Calculated properties

Compound, Symmetry, Case, Functional, Remark, Formation energy with Fermi level in mid gap [eV]
arsenopyrite-type RuSbTe, -, "tellurium-site vacancy (V_Te), at the chemical potential limit most favorable to the defect", r2SCAN with HSE06 band edges, further charges may be stable, 3.12
r-boron monosulfide, -, "oxygen substituting for sulfur (O_S), at the chemical potential limit most favorable to the defect", r2SCAN+rVV10 with HSE06 band edges, -, 1.99
Li₄SrP₂ (lithium strontium phosphide), No. 166, "phosphorus-site vacancy (V_P), at the chemical potential limit most favorable to the defect", r2SCAN with HSE06 band edges, further charges may be stable, 0.13
CaSi2O5, P-1, "interstitial Ca, in the growth that favours it most", r2SCAN with HSE06 band edges, further charges may be stable, 5.55
AgCuHgGeS₄, No. 82, "vanadium substituting for copper, at the chemical potential limit most favorable to the defect", r2SCAN with HSE06 band edges, further charges may be stable, 1.01
DyPSe₃S, No. 2, "magnesium substituting for dysprosium (Mg_Dy), at the chemical potential limit most favorable to the defect", r2SCAN+rVV10 with HSE06 band edges, further charges may be stable, 0.89
Cd4TeSe3, R3m, "N on Te's site, in the growth that favours it most", r2SCAN+rVV10 with HSE06 band edges, -, 2.49
Na₂PtH₆ (sodium platinum hydride), No. 225, "antisite platinum on the sodium sublattice (Pt_Na), equilibrated with the crystal's decomposition phases", r2SCAN with HSE06 band edges, -, 3.65